Calculated properties

PET-OMat-S (machine-learned potential) run on MnWCr₄ (No. 51) finished: B0 = 201 GPa